Calculated properties

[rev-vdW-DF2] SnS2, sheet: lowest optical phonon at the zone centre (negative if imaginary) = 190.6 cm⁻¹
[rVV10] C4H12Br4CuN2 (C2/c, monoclinic), under 9 GPa pressure (remark: doubtful: the cell isn't fully relaxed): lowest optical phonon at the zone centre (negative if imaginary) = 41.25 cm⁻¹
[GGA-PBEsol] InRuNi2C (P4/mmm, tetragonal): lowest optical phonon at the zone centre (negative if imaginary) = 116.7 cm⁻¹
[PET-OMat-S (machine-learned potential)] Ca2Fe2Ga2C (C2/m, monoclinic): lowest optical phonon at the zone centre (negative if imaginary) = 104.5 cm⁻¹
[PET-OMAD-S (machine-learned potential)] Ga2Ge2Te7 (C2/m, monoclinic): lowest optical phonon at the zone centre (negative if imaginary) = -33.83 cm⁻¹
[rigid-ion Morse (force field)] gadolinium titanate (C2/m, monoclinic): lowest optical phonon at the zone centre (negative if imaginary) = 101.8 cm⁻¹
[GGA-PBEsol] Ba2ScNbO6 (Amm2), -3% biaxial strain in the (010) plane: lowest optical phonon at the zone centre (negative if imaginary) = 84.13 cm⁻¹
[PET-OMAD-S (machine-learned potential)] Ga2GeTe4 (I-4m2, tetragonal): lowest optical phonon at the zone centre (negative if imaginary) = -66.81 cm⁻¹